DFT results

formula	space group	system	theory	surface energy [J/m²]
hexagonal Ga2Cu3Sc	P6_3/mmc	(0001) face	r2SCAN	1.3